Calculated properties

We ran ωB97X-D3(BJ) on an intermediate of the gas-phase ligand exchange Hf(N(CH3)2)4 + AlCl3 → Hf(N(CH3)2)3Cl + Al(N(CH3)2)Cl2 (singlet spin state, old bonds retained alongside the new) and found that its entropy relative to the separated reactants at 298 K and 1 bar is -203.2 J/(mol K) and its total Hirshfeld charge of the reactant 1 fragment is 0.18 e. When the O adatom on the (100) surface of titanium nitride (TiN) (Fm-3m) ((501) vicinal, unreconstructed, [010] step direction, terrace width 10.5 Å, 1 O/8.4 Å of step, O at step with 1 Ti(foot) + 1 Ti(edge) neighbours) is calculated with DFT-PBEsol, the z − z(unrelaxed step edge) is -0.04 Å, the lateral distance from the unrelaxed step edge (positive towards the lower terrace) is 1.84 Å and the d_min(O-Ti) is 1.81 Å. We ran binary-encounter-Bethe (BEB) theory on G0W0 levels//ωB97X-D3(BJ) on gaseous ZrF4(NH3) (name: amminetetrafluorozirconium) (remark: not checked against measurements) and found that its σ_ion (total, electron impact, 15 eV) is 0.186 Å², its σ_ion (total, electron impact, 20 eV) is 2.14 Å², its σ_ion (total, electron impact, 30 eV) is 5.62 Å², its σ_ion (total, electron impact, 50 eV) is 9.34 Å², its σ_ion (total, electron impact, 70 eV) is 10.9 Å² and its σ_ion (total, electron impact, 100 eV) is 11.6 Å². When the recoil ejection of HF from the surface of hydroxylated α-cristobalite SiO2(101) (4.9 OH/nm², as single silanols) with 3.7 HF/nm² added (kick to the intact HF along the outward normal, no covalent anchoring, F sitting 0.45 Å lower than the highest atom, cell area 1.63 nm², 0 K) is calculated with r²SCAN molecular dynamics (remark: not checked against measurements; may be off, as the trajectory didn't conserve energy well; the threshold for a recoil of one of its atoms alone could be quite different), the threshold recoil energy at which the F leaves as FH(OH2) is 1.33 eV. When a Ni interstitial in alpha-alumina (charge +3, spin 1/2, about Ci symmetry, nucleus: Al with 6 O at 1.80 to 2.12 Å, 2.85 Å from the atom with the most spin, mean of 2 alike) is calculated with hybrid DFT (HSE06) (remark: the isotropic part lacks core polarization), the ²⁷Al isotropic hyperfine coupling constant is -3.19 MHz and the b(²⁷Al) = (A_∥ − A_iso)/2 is 0.73 MHz. We ran LAK on r²SCAN geometries on an In atom (bonded to 6 O; to 5 O without the defect; 3.46 Å from the defect) at interstitial H (charge -1; as H on metal; nearest metals Zn at 1.6 Å, Zn at 2.4 Å, In at 2.7 Å, In at 3.3 Å and In at 3.4 Å) in a-InZnO (In:Zn = 2:1) (remark: such values missed their lab check, which had only other elements; a learned potential made the glass; usually not the lowest form at this charge) and found that its ¹¹⁵In quadrupolar coupling constant C_Q is -201 MHz. We ran PBEsol on HSE06 geometries on the Nb-N pair (Nb_Zr–N_O) in monoclinic zirconia (P2_1/c) (charge +1, spin 1/2, on the O site with 3 Zr at a mean 2.09 Å, about C1 symmetry, nucleus: N with 1 Nb at 2.02 Å and 2 Zr at 2.19 to 2.25 Å, part of the defect and with the most spin) (remark: this charge is never the stable one) and found that its ¹⁴N isotropic hyperfine coupling constant is 13.9 MHz, its axial part b of the ¹⁴N hyperfine interaction (A∥ = a_iso + 2b) is 31.5 MHz, its ¹⁴N quadrupole coupling constant e²qQ/h is 5.60 MHz and its N↑ − N↓ in the atom's Voronoi cell is 0.737 electrons. We ran transition-state theory on RPBE//r²SCAN+rVV10 on the reaction OH* + NH3 → NH2* + H2O (surface group's replacement) on hydroxylated β-Ga2O3(010) with a terminal-OH coverage of 5.8 per nm² and a bridging-OH coverage of 5.8 per nm² (slab model with a 1.37 nm² lateral cell) (remark: not checked against measurements; the barrier may be largely the molecule's release from another site) and found that its log10 of the gas-surface reaction rate in s⁻¹ per free site at a reactant gas pressure of 1 Torr and 200 °C is -3.8, its log10 of the gas-surface reaction rate in s⁻¹ per free site at a reactant gas pressure of 1 Torr and 300 °C is -2.8, its log10 of the gas-surface reaction rate in s⁻¹ per free site at a reactant gas pressure of 1 Torr and 400 °C is -2.0, its log10(k/s⁻¹) from the adsorbed state at 100 °C is 1.4, its log10(k/s⁻¹) from the adsorbed state at 200 °C is 3.9 and its log10(k/s⁻¹) from the adsorbed state at 300 °C is 5.5. When the decomposition of SiH3N(CH3)2* to SiH2N(CH3)2* + H* over silicon-terminated CoSi2(111) with preadsorbed cobalt (5.4 atoms/nm²) (slab area 1.12 × 10⁻¹⁴ cm² per cell) is calculated with RPBE//rev-vdW-DF2 (remark: the clean surface was searched harder than the layer; no saddle was found on the path; it binds differently on the clean surface; the clean surface's value is doubtful), the change in energy of the proposed path's highest point on going from the clean to the covered surface, both measured from the gas is -2.26 eV. We ran harmonic transition-state theory on r²SCAN+rVV10//rev-vdW-DF2 on MoO2NBr* → MoO2Br* + N* on the Mo/N-terminated β-Mo2N(001) surface (remark: the same calculation in rev-vdW-DF2 missed its lab check on barriers) and found that its decadic logarithm of the forward rate coefficient in s⁻¹ at 200 °C is 2.6, its decadic logarithm of the forward rate coefficient in s⁻¹ at 300 °C is 4.5, its decadic logarithm of the forward rate coefficient in s⁻¹ at 400 °C is 5.8 and its lg(k_rev/s⁻¹) at 300 °C, site-normalised, unit coverages is 3.3. We ran rev-vdW-DF2 on the Hf(HF)(NH)F2 adsorbate on the Hf/N-terminated HfN(100) facet (remark: this method missed its lab check; some starts fell apart, so it may be short-lived) and found that its formation energy relative to Hf(s), HF(g), NH3(g) and H2(g) is -6.16 eV. We ran r²SCAN+rVV10 on the fluorinated rutile GeO2(110) surface (5.6 terminal and 5.6 bridging F per nm²) after adsorption of 7.5 HF per nm² (periodic surface cell, 1.07 nm² in area) (remark: a rebuilt layer, which a real surface needn't reach; sensitive to the slab's thickness) and found that its q_Ge from Bader analysis before modification, averaged over surface Ge that will bond to 1 added F is 2.64 e, its final-state mean Bader charge of surface germanium bonded to 1 added F is 2.66 e, its average initial length of the Ge–O back bonds left unbroken by the modification, for surface Ge atoms that bond to 1 added F is 1.922 Å and its d_bb(Ge–O), mean over intact back bonds, after modification, surface Ge bonded to 1 added F is 1.853 Å. We ran PBEsol on r²SCAN geometries on vanadium diffusion via vacancies in titanium trialuminide (TiAl3) (I4/mmm) (V substituting for Al together with an Al vacancy as the initial state, whose lowest-energy solute-vacancy complex places V on an Ti site) (remark: not checked against measurements; a lower, disordered structure isn't counted; an upper bound; activation energies built on it missed their lab check) and found that its migration barrier within the (001) plane is 1.20 eV, its upper bound on the barrier to 3D long-range migration, E_m is 1.52 eV and its energy of the highest solute–vacancy exchange transition state above the lowest-energy solute–vacancy pair is 0.88 eV. We ran DFT (r2SCAN) on zinc oxide (ZnO) (P6_3mc) (WZ, isotropic in-plane tensile strain in (11-20), out-of-plane σ_zz = 0) and found that its strain energy at 15% biaxial strain is 333.8 meV/atom and its strain energy at 16% biaxial strain is 362.7 meV/atom. When an H atom (neighbours Ga at 1.68 Å (which has 4 O), Ga at 1.93 Å (3 O); nearest O at 2.58 and 2.60 Å) at an O vacancy holding one H (charge 0; as H on metal; the missing O was bonded to 3 Ga; nearest metals Ga at 1.7 Å, Ga at 1.9 Å, Ga at 2.2 Å, Ga at 3.0 Å and Zn at 3.4 Å) in a-InGaZnO4 obtained at a quenching rate of 3 K ps⁻¹ is calculated with HSE06 on r²SCAN geometries (remark: not checked against measurements; a learned potential made the glass; this form is never the stable one in HSE06), the ¹H Fermi contact hyperfine coupling is 156 MHz, the A_min(¹H) (hyperfine principal value of smallest magnitude) is 146 MHz, the principal ¹H hyperfine coupling constant of intermediate magnitude is 147 MHz and the ¹H hyperfine interaction along the principal axis of strongest coupling is 175 MHz. When the gas-phase formation of Ti(NH2)4 and HI from Ti(NH2)3I and NH3 by protonolysis is calculated with collision-limit rate theory on ωB97M-V//ωB97X-D3(BJ) (remark: this method missed its lab check on rates; no saddle was found, and the real rate may be far lower), the log10 rate constant (upper bound, cm3 molecule-1 s-1, 100 °C, high-P limit) is -21.6, the log10 rate constant (upper bound, cm3 molecule-1 s-1, 200 °C, high-P limit) is -18.9, the log10 rate constant (upper bound, cm3 molecule-1 s-1, 300 °C, high-P limit) is -17.1 and the log10 rate constant (upper bound, cm3 molecule-1 s-1, 400 °C, high-P limit) is -15.8. When an unsupported nanowire of diameter 0.48 nm with its axis along [110], made of Al3Hf (I4/mmm) (D0₂₂ structure, 6 atoms per repeat, Al4Hf2, 300 K, current along the wire axis) is calculated with RPBE on rescaled r²SCAN geometries (remark: not checked against measurements; partly reconstructed from the ideal cut), the ballistic conductance G_b with E_F shifted by -0.2 eV is 2.36 G₀, the ballistic conductance G_b with E_F shifted by -0.1 eV is 1.65 G₀, the ballistic conductance G_b with E_F shifted by +0.1 eV is 1.66 G₀ and the ballistic conductance G_b with E_F shifted by +0.2 eV is 1.54 G₀. When a Zn atom (neighbours O at 1.91, 1.96, 2.03 and 2.05 Å; nearest metal Zn at 2.80 Å) in a-GaZnO (Ga:Zn = 1:1) (melt-quench model no. 7, without defects) is calculated with HSE06 ΔSCF on r²SCAN geometries (remark: not checked against measurements; a learned potential made the glass), the Zn 2p chemical shift in binding energy, referenced to the average of all Zn sites in the defect-free film is -0.06 eV. When a surface O atom (bonded to H and Si, and to Al of the adsorbate; donating an H bond to N; 0.1 Å below the adsorbate-free surface's top heavy atom) beside intact adsorbed AlMe2(OiPr) on (0001) surface of β-Si3N4 with OH and NH coverages of 6.0 and 6.0 nm⁻² (0.67 nm⁻² coverage) is calculated with r²SCAN on r²SCAN+rVV10 geometries (remark: the surface is metastable, as it has a lower form), the ground-state partial charge on O from Bader analysis is -1.57 e and the q_Bader(O) with the core hole (hole charge included) is -0.92 e. When the cleavage by two HF of the Si–N bond of Si(OSiH3)3–NHSiH3, a silicon oxynitride cluster, in aqueous medium (with 3 extra water molecules treated explicitly, 1 mol L⁻¹ preassembled etchant, via an associative pathway) is calculated with ωB97M-V/SMD//B3LYP-D4 (remark: this method missed its lab check; ωB97M-V's Si-N barriers are far below those from measured etch rates), the overall free-energy barrier ΔG‡ (25 °C, largest climb from the reactants or any earlier minimum) is 46.5 kJ/mol and the base-10 logarithm of the per-bond Eyring rate in s⁻¹ at 25 °C and a pre-associated etchant concentration of 1 mol L⁻¹ is 4.6. We ran DFT (r2SCAN) on polar orthorhombic (Pca21) HfO2 with Nd on 6.25% of the cation sites and compensating vacancies on 1.56% of the O sites (uniform switching through the tetragonal structure, (001) film, ε_biax = 0%, one quasirandom Hf30Nd2O63 cell) (remark: not checked against measurements; the tetragonal structure is distorted) and found that its transition-state energy for polarization switching, relative to the initial polar state is 64.4 meV per formula unit, its total energy change on polarization reversal with the dopant configuration frozen is 34.5 meV per formula unit and its half of the polarisation reversal 2P_s along the c-axis is 46.5 μC cm⁻². When diffusion of the pair of substitutional S and a vacancy on Al sites along the Σ5 (310)[001] symmetric tilt grain boundary in θ-CuAl2 is calculated with DFT-PBEsol (remark: not checked against measurements), the defect segregation energy with respect to bulk CuAl2 (negative = bound) is -1.54 eV. When a Cl atom (bonded to Al) of intact adsorbed AlCl3 on adsorbate-free W (110) facet (0.88 nm⁻² coverage) is calculated with RPBE ΔSCF on r²SCAN+rVV10 geometries (remark: its lab check passed, but had no case like this; at best metastable, as a reacted form is lower; a charge-transfer final state, so the main line may lie higher), the BE(Cl 2p3/2) relative to the Fermi edge with single-line experimental calibration is 198.59 eV. We ran r²SCAN+rVV10 on an initially uncovered monoclinic-phase WO3 (001) facet following adsorption of 0.9 HBr per square nanometre (periodic surface cell, 1.08 nm² in area) (remark: from a provisional projection) and found that its back-bond strength as mean ICOHP before modification, W–O bonds that stay intact at surface W bonding to 1 added Br is -7.78 eV and its avg. ICOHP (W–O back bonds, intact), after modification, surface W bound to 1 added Br is -7.32 eV. We ran hybrid DFT (HSE06) on missing N atom near the interface of a SiO2 film on GaN(1-100) (1.7 Å from interface 1 on the GaN side, site with 4 Ga neighbors) (remark: one site in one model; a metastable level; includes a wider rearrangement of the stack; this method missed its lab check) and found that its Fermi level position above the GaN VBM where the stable charge state changes between 0 and -1 is 2.98 eV, its E_C − E_t (0/-1, GaN) is 0.23 eV, its ε(0/-1) − E_VBM, a-SiO2 is 3.88 eV and its CTL (0/-1) depth below the a-SiO2 CBM is 3.60 eV. We ran r²SCAN on HSE06 geometries on the O-H pair (O_i–H_i) in cubic yttrium oxide (charge 0, spin 1/2, about C1 symmetry, nucleus: O with 1 O at 2.23 Å and 4 Y at 2.25 to 2.47 Å, part of the defect and with the most spin) (remark: this charge is never the stable one) and found that its ¹⁷O NQCC is -10.5 MHz and its N↑ − N↓ in the atom's Voronoi cell is 0.571 electrons. When a single Si adatom on 4H-SiC(0001), with one H on each top Si atom is calculated with r²SCAN+rVV10, the adatom–H bond length (shortest) at the lowest-barrier diffusion transition state is 1.65 Å, the transition-state height above the clean surface's topmost atom, for the lowest-barrier hop is 0.74 Å, the Bader charge at the saddle point of the lowest-barrier hop is 0.66 e and the absolute value of the Hirshfeld-projected spin moment on the adatom, easiest-hop TS is 0.00 μ_B. We ran HSE06 ΔSCF on r²SCAN+rVV10 geometries on a surface Ga atom (bonded to H and 3 N; 0.2 Å above the adsorbate-free surface's top heavy atom) beside the adsorbed product of the step H2 → H* + H* (H2 dissociates at a bond to H) on bare GaN(10-10) (coverage 1.01 per nm²) (remark: its lab check passed, but had no case like this; its calibration, in a metal, may not carry over; the product may have lower forms) and found that its Ga 2p3/2 core ionization energy (relative to the vacuum level of the surface with no adsorbate, calibrated using one experimental peak) is 1121.78 eV. When a single cobalt adatom on Al(111) whose surface layer is a quarter Mg is calculated with r²SCAN+rVV10 (remark: the adatom is metastable, as it's lower once it enters or rearranges the surface; functionals disagree on its spin; the added element's arrangement is assumed), the nearest-neighbour distance to Al at the preferred adsorption site is 2.35 Å, the height above the topmost atom of the clean surface at the most stable adsorption site is 1.21 Å and the absolute Hirshfeld spin moment of the adatom at its most stable site is 1.84 μ_B. When the reaction In-O + NH3 → In-NH2 + H-O of one molecule with one In-O bond in glassy In2O3 (search over bonds of this kind, lowest result) is calculated with r²SCAN+rVV10 (remark: barely checked against measurements; a learned potential made the glass; probably about 0.2 eV too low, to judge by coupled cluster on molecules; the search is unsure in glasses with a metal), the reaction barrier measured from the free molecule and the empty glass is 0.70 eV. We ran optB88-vdW//rev-vdW-DF2 on the reaction C2H6* → 2 CH3* on Sc/Si-terminated ScSi(010) (axes c < a < b) (remark: the same calculation in rev-vdW-DF2 missed its lab check) and found that its activation barrier relative to the adsorbed reactant is 2.12 eV and its saddle-point energy with respect to the gaseous reactant is 1.71 eV. We ran DD-r²SCAN on the Sr-Sr pair (Sr_La–Sr_La) in rhombohedral perovskite lanthanum aluminate (lowest-energy configuration for each charge state) (remark: rough, as the host's stress is far from linear; the pair may not be bound; not checked against measurements) and found that its lowest principal value of the force dipole tensor at defect charge q = -2, Fermi level at the top of the valence band (positive when it dilates the crystal) is -0.8 eV, its elastic dipole P_mid (intermediate eigenvalue, positive for outward expansion of the crystal), charge -2, E_F = VBM is 0.6 eV and its elastic dipole tensor, max. principal value (q = -2, E_F at VBM, > 0 for expansion) is 3.6 eV.